crystal	system	method	remark	quadrupole coupling C_Q of ¹⁷O [MHz]
amorphous InGaZnO4 with a low mass density of 4.75 g cm⁻³	O atom (bonded to 2 Ga and 1 Zn; 3.48 Å from the defect) at interstitial H (charge +1; as a hydroxyl; nearest metals Zn at 2.5 Å, In at 2.6 Å, Ga at 2.6 Å, Zn at 2.6 Å and Zn at 2.8 Å)	HSE06 on r²SCAN geometries	such values missed their lab check; a learned potential made the glass; includes a lasting rearrangement of the glass; the sign means little, as η is near 1	-4.25